compound  symmetry  case  theory  result
Ta₄C₅  I4/m  -  PBE  electronic density of states near the Fermi level (within about 0.2 eV) 0.375 states/eV per atom
Hf2SnSiO8  I-4m2  +2% biaxial strain in the (001) plane  SevenNet-l3i5 (machine-learned potential)  volume per atom 12.5 A^3/atom
InGaNSb  R3m  +1% isotropic strain within the (0001) plane  PBEsol  calculated band gap Eg 0.00 eV
L1₀-ordered AgAu  -  -1% uniaxial strain parallel to [100]  EAM (force field)  volume per atom 16.7 A^3/atom